Computed values

Formula & Symmetry & System & Theory & Remark & Result \\
\hline
Pt2SrZr2 & I4/mmm & neutral point defect V_Sr, 25-atom cell, chemical potentials of the pure elements & DFT-PBEsol & - & formation energy E_f 2.67 eV \\
Al4Co2NiRu & C2 & point defect Cu_Ni, 1 in every 4 substituted & DFT (LDA) & doubtful: it includes the strain energy of another functional's geometry & substitution energy 0.92 eV \\
MoTa7 & Pmmm & - & r2SCAN+D3(BJ)-ATM & - & density of electronic states g(E) within roughly 0.4 eV on either side of the Fermi level 1.101 states/eV per atom \\
ordered AlP0.75As0.25 & Amm2 & neutral point defect V_As, 32 atoms/cell & DFT (LDA) & doubtful & M_tot per cell 0.408 μB; max. atomic spin moment ms 0.026 μB \\
Ni4Sc2Si4Zr & Immm & point defect Ge_Si (9-fold site), 12.5% Ge-doped & DFT-HSE06 & - & density of electronic states g(E) within roughly 0.4 eV on either side of the Fermi level 0.340 states/eV per atom \\
Ge2RuW & Fm-3m & (110) surface, 6.5 Å thick & r2SCAN+D3(BJ)-ATM & - & density of electronic states g(E) within roughly 0.2 eV on either side of the Fermi level 0.863 states/eV per atom \\
Ba4Rh2AuZn & P-6m2 & (11-20) surface, 4.5 Å film & PBEsol+DMFT & - & computed bandgap 0.00 eV \\
AgGa4Ge3Sr2 & C222 & - & optB88-vdW & - & density of electronic states g(E) within roughly 0.4 eV on either side of the Fermi level 0.316 states/eV per atom \\